Calculated properties

With detailed balance with unit sticking on optB88-vdW//rev-vdW-DF2, we obtain for Zr(CH3O)(MeCp)2(CH3) adsorbed on Al-terminated D023-ZrAl3(110) (remark: the same calculation in rev-vdW-DF2 missed its lab check on binding energies) a log10 of the rate constant for desorption in s⁻¹ at 200 °C of 5.2, a log10 of the rate constant for desorption in s⁻¹ at 300 °C of 7.8 and a log10 of the rate constant for desorption in s⁻¹ at 400 °C of 9.5.